DFT-r2SCAN predicts that an O atom (bonded to 2 In and 1 Zn at 1.89 to 2.07 Å) in InGaZnO4 (amorphous, low density, 4.75 g/cm³) (no defects, quench #7) (remark: such values missed their lab check; a learned potential made the glass) has a C_Q(¹⁷O) of 5.28 MHz and an EFG asymmetry parameter η of 0.84.
DFT-r2SCAN predicts that an O atom (bonded to 3 In and 1 Ga; 2.90 Å from the defect) at an O vacancy holding one H (charge +1; as H on metal; the missing O was bonded to 4 In; nearest metals In at 2.0 Å, In at 2.3 Å, In at 2.5 Å, In at 2.7 Å and In at 3.6 Å) in amorphous 2:1:1 indium-gallium-zinc oxide (remark: such values missed their lab check; a learned potential made the glass) has a C_Q(¹⁷O) of 2.55 MHz and an EFG asymmetry parameter η of 0.70.
HSE06 on r²SCAN geometries predicts that an O atom (bonded to 3 In at 2.07 to 2.28 Å) in amorphous In-Ga-O with In:Ga = 1:1 (no defects, quench #2) (remark: such values missed their lab check; a learned potential made the glass) has a C_Q(¹⁷O) of 4.30 MHz.
DFT-r2SCAN predicts that an O atom (bonded to 2 In and 2 Zn at 1.99 to 2.19 Å) in amorphous In-Ga-Zn oxide (In:Ga:Zn = 3:1:1) (defect-free, quenched sample 4) (remark: such values missed their lab check; a learned potential made the glass) has a C_Q(¹⁷O) of 2.12 MHz and an EFG asymmetry parameter η of 0.68.
DFT-r2SCAN predicts that an O atom (bonded to 1 In and 3 Zn; 3.22 Å from the defect) at an O vacancy holding one H (charge +1; as H on metal; the missing O was bonded to 1 In, 1 Ga and 1 Zn; nearest metals Ga at 1.8 Å, In at 2.0 Å, Zn at 2.8 Å, In at 3.4 Å and Zn at 3.7 Å) in amorphous In-Ga-Zn oxide (In:Ga:Zn = 5:1:6) (remark: such values missed their lab check; a learned potential made the glass) has a C_Q(¹⁷O) of -2.65 MHz and an EFG asymmetry parameter η of 0.88.
DFT-r2SCAN gives an O atom (bonded to 3 Ga; 2.94 Å from the defect) at an O vacancy (charge 0; the missing O was bonded to 3 Ga; nearest metals Ga at 1.5 Å, Ga at 1.6 Å, Ga at 2.5 Å, Ga at 3.3 Å and Ga at 3.3 Å) in a-Ga2O3 (remark: such values missed their lab check; a learned potential made the glass) a C_Q(¹⁷O) of 6.38 MHz and an EFG asymmetry parameter η of 0.07.
r²SCAN with semicore states predicts that an O atom (bonded to 3 In and 1 Zn at 2.04 to 2.26 Å) in amorphous 10:1:1 indium-gallium-zinc oxide (no defects, quench #4) (remark: such values missed their lab check; a learned potential made the glass) has a C_Q(¹⁷O) of 1.67 MHz.
LAK on r²SCAN geometries predicts that an O atom (bonded to 1 In, 1 Ga and 1 Zn; 2.99 Å from the defect) at an O vacancy (charge 0; the missing O was bonded to 2 In, 1 Ga and 1 Zn; nearest metals In at 1.4 Å, Ga at 1.6 Å, In at 2.5 Å, Zn at 2.6 Å and Ga at 3.7 Å) in amorphous 1:3:2 indium-gallium-zinc oxide (remark: such values missed their lab check; a learned potential made the glass) has a C_Q(¹⁷O) of 5.00 MHz.
LAK on r²SCAN geometries gives an O atom (bonded to 4 Zn; 3.61 Å from the defect) at interstitial H (charge -1; as a hydroxyl; nearest metals Zn at 2.5 Å, Zn at 2.7 Å, Zn at 2.8 Å, Ga at 2.9 Å and Ga at 3.0 Å) in amorphous Ga-Zn-O with Ga:Zn = 1:2 (remark: such values missed their lab check; a learned potential made the glass; it may ionize in a larger cell; metals trap two of the electrons, and in HSE06 such forms are almost never as stable as charge +1) a C_Q(¹⁷O) of 1.56 MHz.
LAK on r²SCAN geometries predicts that an O atom (bonded to 2 In and 2 Zn; 2.92 Å from the defect) at an O vacancy holding one H (charge +1; as H on metal; the missing O was bonded to 2 In, 1 Ga and 1 Zn; nearest metals In at 1.8 Å, Zn at 2.2 Å, Ga at 2.2 Å, In at 2.5 Å and Zn at 3.4 Å) in amorphous In-Ga-Zn oxide (In:Ga:Zn = 1:3:6) (remark: such values missed their lab check; a learned potential made the glass; includes a lasting rearrangement of the glass) has a C_Q(¹⁷O) of -1.00 MHz.
LAK on r²SCAN geometries predicts that an O atom (bonded to 2 In and 1 Ga; 2.76 Å from the defect) at an O vacancy holding two H (charge 0; as two H on metals; the missing O was bonded to 3 In and 1 Ga; nearest metals In at 2.2 Å, In at 2.2 Å, In at 2.2 Å, Ga at 2.3 Å and In at 3.1 Å) in amorphous 4:1:1 indium-gallium-zinc oxide (remark: such values missed their lab check; a learned potential made the glass) has a C_Q(¹⁷O) of 4.26 MHz.
HSE06 on r²SCAN geometries predicts that an O atom (bonded to 3 In and 1 Zn; 3.33 Å from the defect) at an O vacancy (charge 0; the missing O was bonded to 3 In and 1 Zn; nearest metals Zn at 1.6 Å, In at 1.9 Å, In at 2.5 Å, In at 2.9 Å and In at 3.1 Å) in amorphous 3:1:2 indium-gallium-zinc oxide (remark: such values missed their lab check; a learned potential made the glass; it may ionize in a larger cell; the sign means little, as η is near 1) has a C_Q(¹⁷O) of -3.34 MHz.